{"compound": "Ni(Me-amd)2 adsorbed on Al/Ni-terminated NiAl(110) precovered with 5.5 C2H5 per nm²", "system": "1.64 nm² cell, Me-amd: N,N'-dimethylacetamidinate", "method": "rev-vdW-DF2", "remark": "this method missed its lab check on clean surfaces; the layer rearranges into a lower form than its reference", "chemisorption or physisorption energy (negative if bound) [eV]": -0.78}
{"compound": "Si2H6 adsorbed on bare GaAs(110)", "system": "coverage 0.74 per nm², intact", "method": "ωB97M-V//r²SCAN+rVV10", "remark": "the same calculation in r2SCAN+rVV10 missed its lab check", "E_slab+ads − E_slab − E_ads,free [eV]": -0.68}
{"compound": "SiH2I2 adsorbed on Si/Ti-terminated Ti5Si3(0001)", "method": "r²SCAN+rVV10//rev-vdW-DF2", "remark": "the same calculation in rev-vdW-DF2 missed its lab check; run without spin, with rev-vdW-DF2's change with spin added; the program warned about an electronic state; an adsorbate has partly split; some starts fell apart, so it may be short-lived", "chemisorption or physisorption energy (negative if bound) [eV]": -3.21, "ΔEf (vs. HI(g), SiH4(g), H2(g)) [eV]": -4.61}
{"compound": "PH3 on mixed Cl/NH-terminated β-Si3N4(0001), 6.0 Cl and 6.0 NH per nm²", "system": "coverage 0.67 per nm², intact", "method": "RPBE-D3//r²SCAN+rVV10", "remark": "not checked against measurements", "E_slab+ads − E_slab − E_ads,free [eV]": -0.16}
{"compound": "SiMe3Cl adsorbed on bare tetragonal SrTiO3(001), SrO-ended", "system": "coverage 0.83 per nm², intact", "method": "ωB97M-V//r²SCAN+rVV10", "remark": "not checked against measurements; the real surface's reconstruction is left out; at best metastable, as a reacted form is lower in r2SCAN+rVV10", "E_slab+ads − E_slab − E_ads,free [eV]": -0.65}
{"compound": "MoF6 adsorbed on Mo(321) already carrying 10.8 O adatoms per square nanometre", "system": "1.11 nm² cell", "method": "rev-vdW-DF2", "remark": "this method missed its lab check on clean surfaces; the layer rearranges into a higher form than its reference, and a lower one may exist; it may split as it lands", "chemisorption or physisorption energy (negative if bound) [eV]": -1.62}
{"compound": "SiH3N(CH3)2 adsorbed on Ni-terminated δ-Ni2Si(100) (axes b < a < c) precovered with 5.7 CO per nm²", "system": "1.05 nm² cell", "method": "optB88-vdW//rev-vdW-DF2", "remark": "the same calculation in rev-vdW-DF2 missed its lab check on clean surfaces; the layer rearranges into a higher form than its reference, and a lower one may exist; an adsorbed state may be short-lived; it may split as it lands", "chemisorption or physisorption energy (negative if bound) [eV]": -1.58, "ΔΔE_ads vs. clean surface (positive = weaker binding) [eV]": 0.57}
{"compound": "CH3CCH adsorbed on Al-terminated Ni2Al3(10-11)", "method": "rev-vdW-DF2", "remark": "this method missed its lab check", "chemisorption or physisorption energy (negative if bound) [eV]": -2.66, "ΔE_form (ref. CH4(g) and H2(g)) [eV]": 2.17}
{"compound": "N2O on Cp-precovered Ru(0001) (1.9 Cp/nm²)", "system": "1.59 nm² cell", "method": "r²SCAN+rVV10//rev-vdW-DF2", "remark": "the same calculation in rev-vdW-DF2 missed its lab check on clean surfaces", "chemisorption or physisorption energy (negative if bound) [eV]": -1.73}
{"compound": "SiCl4 on the Si-terminated ZrSi2(021) surface (axes c < a < b)", "method": "optB88-vdW//rev-vdW-DF2", "remark": "the same calculation in rev-vdW-DF2 missed its lab check", "chemisorption or physisorption energy (negative if bound) [eV]": -0.47, "ΔEf (vs. HCl(g), SiH4(g), H2(g)) [eV]": -3.73}
{"compound": "CoCp(CO)2 adsorbed on GaN(0001), with NH2 on three in four of the top Ga atoms and NH3 on the rest", "system": "coverage 0.95 per nm², intact", "method": "r²SCAN+rVV10", "remark": "not checked against measurements; the slab has an unscreened polarization field", "E_slab+ads − E_slab − E_ads,free [eV]": -0.63}
{"compound": "PH3 on the bare GaP(110) surface", "system": "coverage 0.80 per nm², intact", "method": "rev-vdW-DF2//r²SCAN+rVV10", "remark": "the same calculation in r2SCAN+rVV10 missed its lab check", "E_slab+ads − E_slab − E_ads,free [eV]": -0.74}
{"compound": "Nb(CH3)3Cl2 adsorbed on Si-terminated NbSi2(10-12) precovered with 6.5 CH3 per nm²", "system": "1.53 nm² cell", "method": "rev-vdW-DF2", "remark": "this method missed its lab check on clean surfaces; the surface itself rearranges; may include a further rebuilding of the surface", "chemisorption or physisorption energy (negative if bound) [eV]": -0.54}
{"compound": "ZrCp(NMe2)3 adsorbed on bare Si0.5Ge0.5(100), with buckled dimers (p(2×2))", "system": "coverage 0.82 per nm², intact", "method": "r²SCAN+rVV10", "remark": "this method missed its lab check; partly dissociated, with a bond stretched by over 18%; one random arrangement of the alloy", "E_slab+ads − E_slab − E_ads,free [eV]": -3.32}
{"compound": "SiCl3N(CH3)2 on Si-terminated HfSi(210) (b < c < a setting)", "method": "r²SCAN+rVV10//rev-vdW-DF2", "remark": "the same calculation in rev-vdW-DF2 missed its lab check", "chemisorption or physisorption energy (negative if bound) [eV]": -0.99, "formation energy referenced to gas-phase CH4, NH3, SiH4, HCl and H2 [eV]": -2.00}
{"compound": "C2H5-precovered Ir(111) (4.8 C2H5 per nm²) with adsorbed IrCl3", "system": "1.03 nm² cell", "method": "rev-vdW-DF2", "remark": "this method missed its lab check on clean surfaces", "chemisorption or physisorption energy (negative if bound) [eV]": -3.68}
{"compound": "SiH2I2 on Si-terminated CoSi2(111) pre-covered with 3.4 EtCp nm⁻²", "system": "1.49 nm² cell", "method": "optB88-vdW//rev-vdW-DF2", "remark": "the same calculation in rev-vdW-DF2 missed its lab check on clean surfaces; the layer has a lower arrangement that the search missed", "chemisorption or physisorption energy (negative if bound) [eV]": -0.66}
{"compound": "CO adsorbed on Si-terminated MnP-type RhSi(011) (axes b < a < c) precovered with 3.8 Cl per nm²", "system": "1.58 nm² cell", "method": "r²SCAN+rVV10//rev-vdW-DF2", "remark": "the same calculation in rev-vdW-DF2 missed its lab check on clean surfaces", "chemisorption or physisorption energy (negative if bound) [eV]": -1.55, "ΔΔE_ads vs. clean surface (positive = weaker binding) [eV]": -0.23}
{"compound": "Ni(iPr-amd)2 adsorbed on Ni/Si-terminated NiSi(111) precovered with 0.6 iPr-amd per nm²", "system": "1.54 nm² cell, iPr-amd: N,N'-diisopropylacetamidinate", "method": "rev-vdW-DF2", "remark": "this method missed its lab check on clean surfaces; the surface itself rearranges", "chemisorption or physisorption energy (negative if bound) [eV]": -2.50}
{"compound": "SiH3Cl adsorbed on Si-terminated tetragonal WSi2(112) precovered with 6.4 Br per nm²", "system": "1.24 nm² cell", "method": "RPBE//rev-vdW-DF2", "remark": "the same calculation in rev-vdW-DF2 missed its lab check on clean surfaces; the surface itself rearranges; the layer has a lower arrangement that the search missed", "chemisorption or physisorption energy (negative if bound) [eV]": 0.31, "ΔΔE_ads vs. clean surface (positive = weaker binding) [eV]": 0.16}
{"compound": "Al(C2H5)2F(ads) on RuAl(110) with Al/Ru termination", "method": "RPBE//rev-vdW-DF2", "remark": "the same calculation in rev-vdW-DF2 missed its lab check", "chemisorption or physisorption energy (negative if bound) [eV]": -0.64, "ΔE_form (ref. Al(s), CH4(g), HF(g), H2(g)) [eV]": 1.29}
{"compound": "SiF2 adsorbed on the Pt(111) surface", "method": "r²SCAN+rVV10//rev-vdW-DF2", "remark": "the same calculation in rev-vdW-DF2 missed its lab check", "chemisorption or physisorption energy (negative if bound) [eV]": -3.97, "ΔEf (vs. HF(g), SiH4(g), H2(g)) [eV]": -4.83}
{"compound": "Zr(CH3)2Cp2 adsorbed on Al-terminated D023-ZrAl3(110)", "method": "rev-vdW-DF2", "remark": "this method missed its lab check", "chemisorption or physisorption energy (negative if bound) [eV]": -0.76, "formation energy w.r.t. Zr(s) + CH4(g) + H2(g) [eV]": 10.13}
{"compound": "O2 on the bare NiO(100) surface", "system": "coverage 0.73 per nm², intact", "method": "RPBE-D3//r²SCAN+rVV10", "remark": "not checked against measurements; no Hubbard U", "E_slab+ads − E_slab − E_ads,free [eV]": -0.44}
{"compound": "CH3NCH2 on Co/Si-terminated CoSi(100) in the presence of preadsorbed silicon (12.8 × 10¹⁴ atoms/cm²)", "system": "1.17 nm² cell", "method": "rev-vdW-DF2", "remark": "this method missed its lab check on clean surfaces", "chemisorption or physisorption energy (negative if bound) [eV]": -1.83, "ΔΔE_ads vs. clean surface (positive = weaker binding) [eV]": 0.06}
{"compound": "MeNH2 adsorbed on bare monoclinic HfO2(-111)", "system": "coverage 0.76 per nm², intact", "method": "HSE06-D3//r²SCAN+rVV10", "E_slab+ads − E_slab − E_ads,free [eV]": -1.59}
{"compound": "Pt(CH3)2(CO)2 adsorbed on Si-terminated PtSi(011) (axes b < a < c) precovered with 3.8 N(CH3)2 per nm²", "system": "1.58 nm² cell", "method": "r²SCAN+rVV10//rev-vdW-DF2", "remark": "the same calculation in rev-vdW-DF2 missed its lab check on clean surfaces", "chemisorption or physisorption energy (negative if bound) [eV]": -1.20}
{"compound": "CO on Al/Ir-terminated IrAl(110) with 4.9 preadsorbed I atoms/nm²", "system": "1.02 nm² cell", "method": "r²SCAN+rVV10//rev-vdW-DF2", "remark": "the same calculation in rev-vdW-DF2 missed its lab check on clean surfaces", "chemisorption or physisorption energy (negative if bound) [eV]": -2.09, "ΔΔE_ads vs. clean surface (positive = weaker binding) [eV]": 0.33}
{"compound": "TiBr4 adsorbed on the Al-terminated (110) face of Al3Ti after preadsorption of 5.7 C2H5 species per nm²", "system": "1.4 nm² cell", "method": "optB88-vdW//rev-vdW-DF2", "remark": "the same calculation in rev-vdW-DF2 missed its lab check on clean surfaces", "chemisorption or physisorption energy (negative if bound) [eV]": -0.55}
{"compound": "SiH2I2 adsorbed on Si-terminated NiSi2(111) precovered with 6.1 I per nm²", "system": "1.15 nm² cell", "method": "rev-vdW-DF2", "remark": "this method missed its lab check on clean surfaces", "chemisorption or physisorption energy (negative if bound) [eV]": -0.51, "ΔΔE_ads vs. clean surface (positive = weaker binding) [eV]": 0.03}
{"compound": "AlH(CH3)2 adsorbed on the Al-terminated Al3Ta(110) surface pre-covered by 17.9 Ta nm⁻²", "system": "1.4 nm² cell", "method": "rev-vdW-DF2", "remark": "this method missed its lab check on clean surfaces; it may split as it lands", "chemisorption or physisorption energy (negative if bound) [eV]": -3.61, "ΔΔE_ads vs. clean surface (positive = weaker binding) [eV]": -1.91}
{"compound": "CO adsorbed on the Rh(100) surface", "method": "r²SCAN+rVV10//rev-vdW-DF2", "remark": "the same calculation in rev-vdW-DF2 missed its lab check", "chemisorption or physisorption energy (negative if bound) [eV]": -2.33, "ΔEf (vs. CH4(g), H2O(g), H2(g)) [eV]": 0.74}